Computed values

(100)-oriented Zn2MgS3 surface [#36], 11.6 Å thick film
functional: HSE06
surface energy γ: 0.41 J m⁻²

(11-20)-oriented ZnZr2N surface [#166], 9.8 Å thick film
functional: HISS+SOC
remark: doubtful: it includes the strain energy of another functional's geometry
surface energy γ: 2.02 J m⁻²

(100)-oriented Cu2Rh5Mn surface [#139], 9.4 Å thick film
functional: r²SCAN
remark: doubtful
surface energy γ: 2.29 J m⁻²

(10-10)-oriented Al3TiZr2 surface [#194], 4.7 Å thick film
functional: BEEF-vdW
remark: doubtful: it includes the strain energy of another functional's geometry
surface energy γ: 1.70 J m⁻²